Calculated properties

At the binary-encounter-Bethe (BEB) theory on Hartree-Fock orbitals with an ωB97M-V threshold level, gaseous InH (name: indium monohydride) (remark: not checked against measurements) shows a peak total electron-impact ionisation cross-section of 5.26 Å² and an electron energy at the peak of the ionisation cross section of 59 eV.

At the binary-encounter-Bethe (BEB) theory on Hartree-Fock orbitals with an ωB97M-V threshold level, gaseous TiBr4 (name: titanium tetrabromide) (remark: not checked against measurements; Hartree-Fock's electronic state may differ from DFT's) shows a peak total electron-impact ionisation cross-section of 18.1 Å² and an electron energy at the peak of the ionisation cross section of 64 eV.

According to binary-encounter-Bethe (BEB) theory on Hartree-Fock orbitals with an ωB97M-V threshold, gaseous GaMe(NH2)2 (name: diamido(methyl)gallium) (remark: not checked against measurements) has a peak total electron-impact ionisation cross-section of 11.0 Å² and an electron energy at the peak of the ionisation cross section of 78 eV.

At the binary-encounter-Bethe (BEB) theory on Hartree-Fock orbitals with an ωB97M-V threshold level, gaseous GeH2(CO) (name: carbonyldihydridogermanium) (remark: not checked against measurements) shows a peak total electron-impact ionisation cross-section of 7.08 Å² and an electron energy at the peak of the ionisation cross section of 65 eV.

According to binary-encounter-Bethe (BEB) theory on Hartree-Fock orbitals with an ωB97M-V threshold, gaseous Ti(OiPr)3 (name: triisopropoxotitanium) (remark: not checked against measurements; Hartree-Fock's electronic state may differ from DFT's) has a peak total electron-impact ionisation cross-section of 31.1 Å² and an electron energy at the peak of the ionisation cross section of 82 eV.

At the binary-encounter-Bethe (BEB) theory on Hartree-Fock orbitals with an ωB97M-V threshold level, gaseous YCl3(OMe2) (name: trichloro(dimethyl ether)yttrium) (remark: not checked against measurements; Hartree-Fock's electronic state may differ from DFT's) shows a peak total electron-impact ionisation cross-section of 19.7 Å² and an electron energy at the peak of the ionisation cross section of 74 eV.

According to binary-encounter-Bethe (BEB) theory on Hartree-Fock orbitals with an ωB97M-V threshold, gaseous SeBr (name: selenium monobromide) (remark: not checked against measurements) has a peak total electron-impact ionisation cross-section of 8.09 Å² and an electron energy at the peak of the ionisation cross section of 59 eV.

According to binary-encounter-Bethe (BEB) theory on Hartree-Fock orbitals with an ωB97M-V threshold, gaseous As4 (name: tetraarsenic) (remark: not checked against measurements) has a peak total electron-impact ionisation cross-section of 16.9 Å² and an electron energy at the peak of the ionisation cross section of 50 eV.